Computed values

- pyrochlore Y2V2O7(111) slab, slab: large: r²SCAN r2SCAN-calculated adsorption energy E_ads for OH -0.37 eV, r2SCAN-calculated adsorption energy E_ads for OOH 2.97 eV, r²SCAN relative adsorption energy ΔΔE_ads(OH − OOH) -3.335 eV
- orthorhombic NaMnAsO4(010) slab (Pnma, no. 62): r²SCAN+rVV10 (remark: about 0.7 eV less on a face of like energy) electron affinity (semilocal DFT) 2.91 eV, VBM depth below vacuum (semi-local functional) 4.71 eV